CeNi2Si2 (No. 139), (103) facet by r²SCAN → E_surf 1.4 J/m^2
Bi2H4Zr3 (No. 139), (001) facet by r2SCAN+rVV10 → E_surf 0.4 J/m^2
OsAl12 (Im-3), (110) surface, another cut by r²SCAN → E_surf 1.3 J/m^2
Ga4Sr (No. 139), (110) facet by r²SCAN → E_surf 0.8 J/m^2